{"compound": "tetragonal LaSc2Al2", "space_group": "P4/mbm, #127", "system": "(100) surface plane, film 8.5 angstroms in thickness", "method": "r²SCAN", "avg. NN distance rNN [Å]": 2.965, "film thickness (nucleus to nucleus) [Å]": 7.018, "shortest interatomic contact [Å]": 2.912}
{"compound": "monoclinic In2AlBSb4", "space_group": "Cm, #8", "method": "GGA-PBEsol", "DOS within ~0.2 eV of EF [states/eV per atom]": 0.079, "GH [GPa]": 26.24, "E_VRH [GPa]": 67.46, "Poisson's ratio (Hill)": 0.285, "theoretical Vickers hardness (Hv, empirical model) [GPa]": 3.963, "longitudinal wave speed cL in a polycrystal [km s⁻¹]": 3.993}
{"compound": "monoclinic Pb4SnS3Se2", "space_group": "Cm, #8", "system": "(010) surface plane, film 8.4 angstroms in thickness", "method": "vdW-DF-cx", "ionization energy [eV]": 4.5}
{"compound": "monoclinic IrSnSe4", "space_group": "C2/m, #12", "method": "rVV10", "remark": "without LO-TO splitting", "ω_max(Γ) [cm^-1]": 199}
{"compound": "orthorhombic HfTiSi4", "space_group": "F222, #22", "system": "point defect v_Hf⁰, 36-atom cell, μi = μi(pure element)", "method": "GGA-PBEsol", "formation enthalpy [eV]": 3.9}
{"compound": "Ti4SiC2As", "space_group": "P-6m2", "system": "neutral Ti vacancy (site 1 of 2), 32-atom cell", "method": "GGA-PBEsol", "DOS within ~0.4 eV of EF [states/eV per atom]": 0.435}
{"compound": "monoclinic Be2Si2PAs3", "space_group": "C2, #5", "method": "SevenNet-l3i5 (machine-learned potential)", "compression modulus [GPa]": 89}
{"compound": "tetragonal CdZnSn2As4", "space_group": "I-4, #82", "method": "r²SCAN", "cell parameter a [Å]": 5.993, "c lattice constant [Å]": 11.94}
{"compound": "trigonal SrCaSi4", "space_group": "P-3m1, #164", "system": "point defect Na_Ca, sublattice concentration 1/4", "method": "PET-OMAD-S (machine-learned potential)", "substitution energy E_sub [eV]": 1.3}
{"compound": "Ti3WNi2", "space_group": "P4/mmm", "system": "(110) surface, 4.4 Å film", "method": "HSE", "calculated VBM–CBM gap [eV]": 0.0}
{"compound": "trigonal Zr6PdBi2", "space_group": "P31m, #157", "method": "HSE", "DOS within ~0.4 eV of EF [states/eV per atom]": 0.528}
{"compound": "Sc2InN3", "space_group": "Cmcm", "system": "(001) surface, 6.8 Å film", "method": "r2SCAN+D3(BJ)-ATM", "ionization energy [eV]": 4.2}
{"compound": "CdInSbS", "space_group": "R3m", "system": "(11-20) surface, 8.8 Å film", "method": "HSE", "calculated VBM–CBM gap [eV]": 1.8}
{"compound": "tetragonal V2MoSi", "space_group": "P42/mmc, #131", "method": "PET-OMat-S (machine-learned potential)", "atomic volume [Å³ per atom]": 14}
{"compound": "tetragonal ScPd5Te", "space_group": "P4/mmm, #123", "system": "point defect P_Te, sublattice concentration 1/4", "method": "PET-OMat-S (machine-learned potential)", "substitution energy E_sub [eV]": -0.4}
{"compound": "hexagonal InCuGa2O4", "space_group": "P-6m2, #187", "system": "(11-20) surface plane, film 7.5 angstroms in thickness", "method": "SevenNet-0 (machine-learned potential)", "E_surf [J/m2]": 0.7}